Simulation summary

Calculations on the (110) surface of bcc Ta (11.7 Å film) with DFT-PBEsol yield a density of states N(E) averaged over approximately E$_F$ ± 0.2 eV of 1.360 states/eV per atom.